Calculations on the conversion of Si(OH)$_{2}$(NH$_{2}$)$_{2}$ and H$_{2}$O$_{2}$ to NH$_{3}$ and Si(OH)$_{2}$(NH$_{2}$)(OOH) in an aqueous medium (undissociated species, c = 1 mol/L, pure H2O as implicit solvent only) with ωB97M-V/C-PCM//B3LYP-D4 (remark: checked against only a few measurements) yield a Gibbs energy of reaction at 25 °C of -32.7 kJ/mol.